Simulation summary

According to r2SCAN, BAs (space group F-43m, cubic) (under a constant hydrostatic pressure of 8 GPa, in tension along [100], other stresses relaxed, stress and strain counted from the hydrostatic state) has a distance between the B-As neighbours that the load stretches most (at 0% tensile strain) of 2.037 Å, a distance between the B-As neighbours that the load stretches most (at 1% tensile strain) of 2.041 Å, a distance between the B-As neighbours that the load stretches most (at 2.5% tensile strain) of 2.047 Å, a distance between the B-As neighbours that the load stretches most (at 5% tensile strain) of 2.059 Å, a distance between the B-As neighbours that the load stretches most (at 7.5% tensile strain) of 2.072 Å and a distance between the B-As neighbours that the load stretches most (at 10% tensile strain) of 2.086 Å.